{"formula": "Ta substituting for one Ni atom in the outermost layer of the ferromagnetic Ni(100) surface", "xc": "rev-vdW-DF2", "perpendicular height of tantalum measured from the outermost atoms of the clean surface [Å]": 0.15, "displacement Δr of Ta from its nominal lattice site [Å]": 0.15, "distance between Ta and the closest Ni atom [Å]": 2.48, "net charge on tantalum (Bader partitioning) [e]": 1.07, "change in the slab's total magnetization [μB]": -4.5, "maximum host-atom displacement Δr_max [Å]": 0.03}